We ran HSE06 ΔSCF on r2SCAN+rVV10 geometries on a C atom (in a molecule with no bond to the surface; bonded to 3 H and Si; one of 3 alike) of intact adsorbed SiMe3(OEt) on α-cristobalite SiO2(101) with 4.9 single silanols per nm² (coverage 0.61 per nm²) (remark: not checked against measurements) and found that its core-level C 1s binding-energy shift (relative to C bonded to 3 H and Si in gaseous SiMe3(OEt)) is -0.09 eV.
When Ce-doped monoclinic Hf0.5Zr0.5O2 (P21/c) with 12.5% of cation sites substituted (epitaxial constraint: polar phase (111), biaxial strain +2%, orientation of lowest energy for this phase, 1 SQS, Hf14Zr14Ce4O64) is calculated with DFT-r2SCAN (remark: not checked against measurements), the energy relative to the polar Pca21 film is 2.5 meV per formula unit.
When the reaction Si-H + HCl → Si-Cl + H2 of one molecule with one Si-H bond in hydrogenated amorphous silicon carbonitride (SiCN:H) with 21% H (modelled as Si46N32C26H28) (at one 1.49 Å bond picked for a low transition state and for a low product, with the attacked Si bonded to 1 H, 2 N and 1 C, and the leaving H to 1 Si) is calculated with PBE0-D3(BJ) on r2SCAN+rVV10 geometries (remark: not checked against measurements; the glass is a bond-switching model; this glass's gap and easiest reactions may be those of defects), the energy of the molecule beside the bond before it reacts (relative to the free gas and the empty glass) is -0.31 eV.
We ran HSE06 (relaxed in HSE06) on H at an interstitial site in amorphous In-Nb oxide (In:Nb = 5:1 at. ratio) (remark: a learned potential made the glass; not checked against measurements; the RPA puts such levels lower in energy; single trapped electrons weren't searched, and may be lower in hybrids; some of its traps are shallow in r2SCAN, and may ionise in a larger cell) and found that its standard deviation over sites of the transition level (+1/-1) is 0.25 eV and its standard deviation over sites of the transition level (+1/-1, after any downhill hop at each charge) is 0.23 eV.
When zinc on the hafnium site near the interface of a-HfO2 on a-InGa3Zn2O8 (a-HfO2, 2.5 Å from interface 2, 6-fold O-coordinated site, E_F = VBM of a-InGa3Zn2O8, μ referenced to hcp Zn and hcp Hf) is calculated with DFT-r2SCAN (remark: one site in one model; not checked against measurements), the formation energy (charge -2) is 9.93 eV.
We ran binary-encounter-Bethe (BEB) theory on G0W0 levels//ωB97X-D3(BJ) on gaseous P(OH)3 (name: trihydroxyphosphine) (remark: this method missed its lab check) and found that its peak total electron-impact ionization cross section is 9.01 Å².
When the reaction CC(O)O* → CO2* + C* on Rh(100) is calculated with RPBE//rev-vdW-DF2 (remark: not checked against measurements), the reaction energy (each species adsorbed separately) is -0.54 eV.
We ran ωB97X-D3(BJ) on gaseous SiI2(OH)2 and found that its dipole moment is 0.70 D.
We ran r2SCAN on r2SCAN+rVV10 geometries on one triplet O2 molecule in amorphous Y2Si2O7 (at one cell's bottleneck, in a ring of 2 Y, 3 Si and 5 O atoms, centred 1.61 Å from the nearest atom of the undisturbed glass, closest contact O to O 2.32 Å) (remark: not checked against measurements; a learned potential made the glass; bonds of the glass change; the search can miss sites where the gas takes an electron or reacts; a lower path may be missing) and found that its barrier to permeation (highest point of the easiest path through the glass, relative to the free gas) is 3.40 eV and its barrier to diffusion (highest point of the easiest path through the glass, relative to the lowest site) is 3.09 eV.
We ran ωB97M-V//ωB97X-D3(BJ) on the gas-phase dissociation Fe(CO)3(NCMe)⁻ (rearranged) → Fe(CO)2(NCMe)⁻ + CO (NCMe: acetonitrile) (remark: not checked against measurements; the ion may have a lower form; spin-contaminated) and found that its dissociation energy at 0 K is 1.19 eV.
We ran DFT-PBEsol on Si migration by the interstitial mechanism in zinc-blende AlAs in F-43m (path: the lowest for long-range travel, charge +2) (remark: not checked against measurements) and found that its migration barrier is 1.42 eV, its migration volume (positive if pressure raises the barrier) is 7.6 Å³, its slope of the migration barrier with tensile biaxial strain in the (001) plane is -34 meV/%, its slope of the migration barrier with tensile strain under uniaxial stress along [110] (minimum over orientations) is -46 meV/% and its slope of the migration barrier with tensile strain under uniaxial stress along [110] (maximum over orientations) is 12 meV/%.
We ran HSE06 on r2SCAN+rVV10 geometries on La-substituted m-phase Hf0.25Zr0.75O2 (P21/c) with a La cation fraction of 12.5% and a compensating O-vacancy fraction of 3.12% (zero pressure, one Zr21Hf7La4O62 SQS) (remark: not checked against measurements; the polar phase is strongly distorted) and found that its energy relative to the polar Pca21 phase is -22.0 meV per formula unit.